Calculated properties

1. monoclinic In2MnZr2Se6 (space group C2/m), (010) slab, 11.3 Å slab: PBEsol surface energy 0.7 J/m2
2. monoclinic AuAg6Zn2 (space group C2/m), (001) slab, 9.5 Å slab: PET-OMat-S (machine-learned potential) surface energy 0.8 J/m2
3. CdZn3S4 (space group Cm), (010) surface, 9.6 Å film: Stillinger-Weber (force field) surface energy 1.1 J/m2
4. CaMnNiP2 (space group I-4m2), (100) surface, 7.5 Å film: HSE06 (remark: doubtful: it includes the strain energy of another functional's geometry) surface energy 0.4 J/m2
5. hexagonal Be2Hf (space group P6/mmm), (11-20) slab, 7.5 Å slab: MS0 (remark: doubtful: it includes the strain energy of another functional's geometry) surface energy 2.7 J/m2
6. tetragonal CaY4Rh5 (space group P4/mmm), (110) slab, 7.2 Å slab: r2SCAN surface energy 1.4 J/m2
7. trigonal Sr2TeBr2 (space group P-3m1), (11-20) slab, 7.1 Å slab: HSE06 surface energy 0.4 J/m2
8. hexagonal AlB2 (space group P6/mmm), (10-11) slab, 18.3 Å slab: SevenNet-l3i5 (machine-learned potential) surface energy 1.3 J/m2
9. tetragonal Ta3Au2 (space group I4/mmm), (001) slab, 7.6 Å slab: r2SCAN surface energy 1.8 J/m2
10. RuIr5 (space group P4/mmm), (110) surface, 5.7 Å film: r2SCAN+SOC (remark: doubtful: it includes the strain energy of another functional's geometry) surface energy 3.2 J/m2
11. tetragonal BaPt2As2 (space group I4/mmm), (100) slab, 4.5 Å slab: HSE06 (remark: doubtful: it includes the strain energy of another functional's geometry) surface energy 0.9 J/m2
12. Hf3N4 (space group C2/m), (001) surface, 10.8 Å film: r2SCAN surface energy 1.5 J/m2